Calculations on the F-43m CdTe host with lithium incorporated at 3.12% of the cadmium lattice positions (4.5×10²⁰ cm⁻³) (periodic doping, neutral charge state, lattice vectors held at pristine r2SCAN+rVV10 values, SOC off) with LAK on r2SCAN geometries (remark: the same calculation in HSE06 missed its lab check) yield a doping-induced increase in optical bandgap of 0.302 eV, an optical (conductivity) effective mass of holes of 0.639 mₑ and an unscreened Drude plasma energy of 0.987 eV.
Calculations on amorphous indium gallium tin oxide (In:Ga:Sn = 4:1:1 in atomic ratio) with interstitial hydrogen (N = 155 atoms, sample 2) with HISS + transition-state theory with r2SCAN prefactors (remark: a learned potential made the glass; the activation energy is too high, to judge by measurements on In-Ga-Zn oxides) yield a lg(D / cm² s⁻¹) at 100 °C for q = +1 of -18.2, a lg(D / cm² s⁻¹) at 200 °C for q = +1 of -14.8, a lg(D / cm² s⁻¹) at 300 °C for q = +1 of -12.6 and a lg(D / cm² s⁻¹) at 400 °C for q = +1 of -11.0.
Calculations on an O atom (bonded to 1 Ga and 3 Zn at 1.84 to 2.14 Å) in amorphous phase of In-Ga-Zn-O with 1:3:6 cation stoichiometry (defect-free, melt-quenched sample 7) with HSE06 on r2SCAN geometries (remark: such values missed their lab check; a learned potential made the glass) yield a C_Q (e²qQ/h) of ¹⁷O of -2.35 MHz.
With RPBE//rev-vdW-DF2, we obtain for the reaction Al(C2H5)2(CH3O)* → Al(C2H5)(CH3O)* + C2H5* on Al-terminated D0₂₃-ZrAl3(110) an ETS − EIS, with the adsorbed reactant as initial state of 0.13 eV and a transition-state energy relative to the gas-phase reactant of -0.72 eV.
Calculations on an Os_Al center in wurtzite AlN (charge 0, spin 1/2, about Cs symmetry, nucleus: Al with 4 N at 1.89 to 1.92 Å, 3.3 Å from the atom with the most spin, mean of 2 alike) with hybrid DFT (HSE06) yield a quadrupole coupling constant CQ(²⁷Al) of 3.35 MHz, an EFG asymmetry (Vxx − Vyy)/Vzz of 0.33, a local spin population from Voronoi analysis of 0.002 electrons and a p-orbital spin population in the atom's PAW sphere of 0.001 electrons.
With DFT (LDA), we obtain for vanadium- and lithium-doped TiO2 anatase (3 V and 1 Li in place of titanium in 16 formula units) (relaxed to zero stress, lowest-energy configuration sampled, SG P1, axes as in ideal anatase, a ≤ b) (remark: the same calculation in r2SCAN+rVV10 missed its lab check; the cell is polar, so this may be a frozen ferroelectric's response) a frequency of the soft mode polarized along a of 65 1/cm, a soft phonon frequency for polarization along b of 69 1/cm, a soft phonon frequency for polarization along c of 350 1/cm, a soft-mode fraction of the ionic dielectric constant along a of 0.22, a fraction of the b-axis ionic permittivity due to the soft mode of 0.19 and a Δε_soft/ε_ion along c of 0.28.
With PBEsol on r2SCAN geometries, we obtain for the recoil ejection of O from the surface of Si0.5Ge0.5(100)-(2×1) with one H per dimer atom plus 6.5 additional O per nm² (O launched straight out along the surface normal, 1×O-Ge + 1×O-Si bonds, 1.23 Å under the highest atom, A = 1.22 nm², T = 0 K) (remark: not checked against measurements) an energy cost of removing a neutral oxygen atom with all atomic positions fixed of 8.23 eV.
Calculations on Fe-doped wurtzite AlN with Fe on 8.33% of cation sites (no applied stress, one SQS realization with cell contents Al44Fe4N48) with hybrid DFT (HSE06) (remark: not checked against measurements) yield a cell parameter a of 3.117 Å and a unit-cell parameter c of 4.985 Å.